At the OFR2 level, NbTi2HfN4 (#25) (on the lattice of HfZr2NbN4) shows a density of states within about 0.2 eV of the Fermi level of 0.503 states/eV per atom.
At the revTPSS level, hexagonal SnNi3 shows a density of states within about 0.2 eV of the Fermi level of 0.589 states/eV per atom.
According to rSCAN, AlMo2Sb3 (#115) (on the lattice of Nb2AlSb3) has a density of states within about 0.2 eV of the Fermi level of 0.797 states/eV per atom.
According to DFT-r2SCAN, Nb2CuS5O (#1) (+1.5% uniaxial strain along [010]) has a density of states within about 0.2 eV of the Fermi level of 0.277 states/eV per atom, an energy relative to the unstrained cell of 0.788 meV/atom and a uniaxial stress, positive in tension of 0.766 GPa.
According to HSE12s+SOC, MgYPt2Al2 (P-3m1) has a density of states within about 0.2 eV of the Fermi level of 0.408 states/eV per atom.
According to r2SCAN+rVV10, AuFe4Zr (#216) (-1.5% biaxial strain in the (001) plane, other dimensions held) has a density of states within about 0.2 eV of the Fermi level of 0.411 states/eV per atom, a spin polarisation near the Fermi level of -16.12 % and a largest spin moment on one atom of 2.606 μB.
According to MS-PBEl, fluorite-type LaH2 (Fm-3m) (+2% biaxial strain in the (110) plane) has a density of states within about 0.2 eV of the Fermi level of 0.314 states/eV per atom, a mean Fermi velocity of 5.210 10⁵ m/s, an energy relative to the unstrained cell of 4.707 meV/atom and a mean in-plane stress, positive in tension of 2.555 GPa.
According to OFR2, Cu3Sc2Mg2 (#166) has a density of states within about 0.2 eV of the Fermi level of 0.524 states/eV per atom.
According to HISS+SOC, Rh4AgLi (Pmmm) (+1.2% shear strain between [010] and [001]) has a density of states within about 0.2 eV of the Fermi level of 0.532 states/eV per atom, an energy relative to the unstrained cell of 0.600 meV/atom and a shear stress of 1.148 GPa.
At the DFT-PBEsol level, ordered Ga0.75Al0.25P0.5Sb0.5 (#156) (-1% uniaxial strain along [11-20]) shows a density of states within about 0.2 eV of the Fermi level of 0.052 states/eV per atom, an energy relative to the unstrained cell of 0.707 meV/atom and a uniaxial stress, positive in tension of -0.932 GPa.
According to DFT-HSE06, Y2BaO2 (#139) has a density of states within about 0.2 eV of the Fermi level of 0.395 states/eV per atom, a shear modulus (Hill average) of 19.02 GPa, a Young's modulus (Hill average) of 48.39 GPa, an elastic constant C11 of 83.70 GPa, an elastic constant C12 of 14.86 GPa and an elastic constant C13 of 16.77 GPa.
At the N12 level, ruthenium monoaluminide (#10) shows a density of states within about 0.2 eV of the Fermi level of 0.543 states/eV per atom.
Experiment gives SrRuO3 (perovskite, Pnma) an ordered moment of 1.4 μB (for Ru, neutron diffraction). According to mBEEF, tetragonal perovskite monostrontium ruthenate (#140) has a density of states within about 0.2 eV of the Fermi level of 0.246 states/eV per atom, a spin polarisation near the Fermi level of -96.42 % and a largest spin moment on one atom of 1.405 μB.
At the optPBE-vdW level, SnGaZn2Zr2 (#187) (on the lattice of Zr2Zn2GaAl) shows a density of states within about 0.2 eV of the Fermi level of 0.299 states/eV per atom.
According to DFT-HSE06, ordered CuGa0.5Al0.5 (#12) has a density of states within about 0.2 eV of the Fermi level of 0.236 states/eV per atom, a mean Fermi velocity of 11.00 10⁵ m/s, a shear modulus (Hill average) of 19.43 GPa, a Young's modulus (Hill average) of 54.68 GPa, a Poisson's ratio (Hill average) of 0.407 and a longitudinal speed of sound in a polycrystal of 4.295 km/s.
At the WC level, ZrInAl2 (I-4m2) shows a density of states within about 0.2 eV of the Fermi level of 0.329 states/eV per atom and a mean Fermi velocity of 6.262 10⁵ m/s.
According to MN15-L, Al2Ga2N3As (#156) (at 20 GPa) has a density of states within about 0.2 eV of the Fermi level of 0.177 states/eV per atom.
According to r2SCAN-L, GaAuZr (#186) has a density of states within about 0.2 eV of the Fermi level of 0.314 states/eV per atom.
At the DFT-PBEsol level, PbFe3Si2 (#187) shows a density of states within about 0.2 eV of the Fermi level of 0.776 states/eV per atom, a spin polarisation near the Fermi level of -52.23 %, a shear modulus (Hill average) of 48.70 GPa, a Young's modulus (Hill average) of 132.1 GPa, an elastic constant C11 of 261.3 GPa and an elastic constant C12 of 143.9 GPa.
According to DFT-r2SCAN, Cu2CoCaO4 (#123) has a density of states within about 0.2 eV of the Fermi level of 0.263 states/eV per atom, a spin polarisation near the Fermi level of 48.72 % and a largest spin moment on one atom of 2.267 μB.
According to DFT-PBEsol, InPdIr (#12) has a density of states within about 0.2 eV of the Fermi level of 0.768 states/eV per atom, a shear modulus (Hill average) of 65.75 GPa, a Young's modulus (Hill average) of 177.7 GPa, a Drude plasma energy (mean over directions) of 3.213 eV, a resistivity times mean free path, ρλ (mean over directions) of 14.69 10⁻¹⁶ Ω m² and a Poisson's ratio (Hill average) of 0.351.
At the WC level, ordered Ta1.5Nb0.5W (#123) shows a density of states within about 0.2 eV of the Fermi level of 0.951 states/eV per atom.
According to DFT-PBEsol, Cu3Pt2Mo3 (#115) has a density of states within about 0.2 eV of the Fermi level of 0.629 states/eV per atom, a shear modulus (Hill average) of 85.79 GPa, a Young's modulus (Hill average) of 230.3 GPa, an elastic constant C11 of 306.3 GPa, an elastic constant C12 of 200.3 GPa and an elastic constant C13 of 212.7 GPa.
At the r2SCAN+rVV10 level, Al2Co3 (#166) shows a density of states within about 0.2 eV of the Fermi level of 0.587 states/eV per atom, a spin polarisation near the Fermi level of -36.00 % and a largest spin moment on one atom of 1.295 μB.
According to AM05, ordered Sn0.5Ge0.5InN2 (#121) has a density of states within about 0.2 eV of the Fermi level of 0.111 states/eV per atom.
According to DFT-PBEsol, GaZnMg (#216) has a density of states within about 0.2 eV of the Fermi level of 0.325 states/eV per atom, a mean Fermi velocity of 10.35 10⁵ m/s, a shear modulus (Hill average) of 27.15 GPa, a Young's modulus (Hill average) of 70.26 GPa, an elastic constant C11 of 86.08 GPa and an elastic constant C12 of 42.23 GPa.
According to optB88-vdW, Tl3Pd2 (#164) (-1.6% biaxial strain in the (10-10) plane) has a density of states within about 0.2 eV of the Fermi level of 0.302 states/eV per atom.
According to DFT (LDA), Ga3NiIr2Ti3 (#189) has a density of states within about 0.2 eV of the Fermi level of 0.370 states/eV per atom.
At the vdW-DF-cx level, Zn2Cu2CaB (#123) (on the lattice of CaRu2Zn2B) shows a density of states within about 0.2 eV of the Fermi level of 0.264 states/eV per atom.
According to DFT-r2SCAN, Ru3NbB (#221) has a density of states within about 0.2 eV of the Fermi level of 0.287 states/eV per atom.
At the DFT-r2SCAN level, SnSi6C (#156) (at 15 GPa) shows a density of states within about 0.2 eV of the Fermi level of 0.177 states/eV per atom.
At the LAK level, ordered Ge0.25Si0.75 (#148) (-0.5% biaxial strain in the (0001) plane) shows a density of states within about 0.2 eV of the Fermi level of 0.034 states/eV per atom.